Computed values

r2SCAN meta-GGA run on tetragonal HoCo4B4 (P42/nmc) finished: B NQCC (absolute value) = 0.534 MHz, highest B NQR frequency = 0.276 MHz
r2SCAN meta-GGA run on orthorhombic NbRuRhAu (Pmmm) finished: PDOS(E_F) of niobium 4d orbitals per eV per atom of Nb = 0.25, PDOS(E_F) of ruthenium 4d orbitals per eV per atom of Ru = 1.11, PDOS(E_F) of rhodium 4d orbitals per eV per atom of Rh = 1.02, PDOS(E_F) of gold 5d orbitals per eV per atom of Au = 0.32
r2SCAN meta-GGA run on orthorhombic Cs2Zn(N3)4 (Pca21) finished: calculated direct band gap = 4.35 eV
r2SCAN+rVV10 run on C6H16N2O6P2Pb (C2/c) finished: O 2p orbital occupancy per atom = 5.0, oxygen 2p band centre (filled states only, valence band top at zero) = -3.49 eV